First-principles data

intermetallic Sr2RhPdIn4 in Amm2, #38
functional: r²SCAN
Sr 4d contribution to N(EF) in states per eV per Sr atom: 0.31
Rh 4d contribution to N(EF) in states per eV per Rh atom: 0.54
Pd 4d contribution to N(EF) in states per eV per Pd atom: 0.14
In 5s contribution to N(EF) in states per eV per In atom: 0.055
In 5p contribution to N(EF) in states per eV per In atom: 0.41

Rb2Ce2NpS6 (rubidium cerium neptunium sulfide) in C2/m, #12
functional: r2SCAN+rVV10 shifted to the HSE06 gap
computed offset of the absorption onset above the band gap: 0.03 eV
direct absorption onset at α = 10 μm⁻¹: 2.38 eV
direct absorption coefficient at 589 nm: 0.00 per μm
ideal solar cell efficiency for a 0.5 μm thick absorber with direct absorption only: 10.1 %

Au6Ba2GeSb in C2/m, #12
functional: r²SCAN
real dielectric function ε1(633 nm): -6.8
ε″(633 nm): 12

intermetallic AuZnSn2 in R3m, #160
functional: r²SCAN
plasma frequency ωp: 8.06 eV
RMS Fermi velocity: 12.0 ×10⁵ m/s
product of resistivity and mean free path: 9.32 ×10⁻¹⁶ Ω m²
minimum plasma frequency: 8.02 eV
largest intraband plasma frequency: 8.07 eV
resistivity scaling figure of merit ρλ for the best axis: 9.27 ×10⁻¹⁶ Ω m²

Zr3Ni3As4 (zirconium nickel arsenide) in I-43d, #220
functional: r²SCAN
volume: 16.1 Å3/atom

C14H24Cu2O22 in P-1, #2
functional: r2SCAN+rVV10
depth of the opposite-spin VBM below the overall VBM: 0.16 eV
opposite-spin conduction band edge above the CBM: 2.60 eV

RbScSnCl6 (rubidium scandium tin chloride) in P312, #149
functional: r2SCAN+rVV10
avg. Bader charge (Rb): 0.89 e
avg. Bader charge (Sc): 2.02 e
avg. Bader charge (Sn): 1.37 e
avg. Bader charge (Cl): -0.71 e

AgGeF6 in P-1, #2
functional: r²SCAN
hole effective mass at 25° from the c* axis: 14 m0
effective mass of holes at 3° to the a-axis: 37 m0

C17H15NO5 in P-1, #2
functional: r2SCAN+rVV10
volume: 9.0 Å3/atom

AuZn6Ga in P-1
functional: r²SCAN
λ at the reflectance dip: 640 nm
reflectivity at the dip: 66 %

K2AuH3 in C2/c
functional: r²SCAN
mh* (∥ b): 1.5 m0
effective mass of holes in a direction inclined at 15° to [10−1]: 2.2 m0
effective mass of holes in a direction inclined at 9° to [101]: 5.5 m0

Pd4Zn3 in R-3
functional: r²SCAN
bare conduction-electron plasma energy Ep: 4.98 eV
lowest bare plasma energy over all polarisations: 4.36 eV
plasmonic quality factor −ε1/ε2 at 633 nm: 0.43
solar absorptance αs (opaque): 35 %
luminous transmittance T_lum for a 10 nm thin film: 31 %
bandwidth of hyperbolic dispersion: 0.00 eV

Gd2Ti2O7 (gadolinium titanium oxide) in Cmc2_1, #36
functional: r²SCAN
Weiss temperature: -2.0 K
expt.: Gd2Ti2O7 (pyrochlore, Fd-3m): Curie-Weiss temperature = -9.6 K

CaN2 (calcium nitride) in I4/mmm, #139
functional: HSE
conduction-band effective mass along the lightest axis: 0.18 m0
largest principal electron effective mass: 1.2 m0
electron effective mass mn* (density of states): 1.0 m0
effective density of states in the conduction band at 300 K: 2.5e+19 per cm³
effective mass of holes: 1.1 m0
mh* in the lightest direction: 1.0 m0

Ba2Pd3As in Pmm2
functional: r²SCAN
Vzz at the As nucleus: -10.9 ×10²¹ V/m²
asymmetry parameter of the electric field gradient at As: 0.46
size of the As NMR quadrupolar coupling CQ: 81.8 MHz
highest As NQR frequency: 42.3 MHz

Ba2AlAsSe5 in Pnma
functional: r2SCAN+rVV10 shifted to the HSE06 gap
refractive index n along [100] at λ = 589 nm: 2.57
refractive index along the b axis at 589 nm: 2.66
refractive index along the c axis at 589 nm: 2.63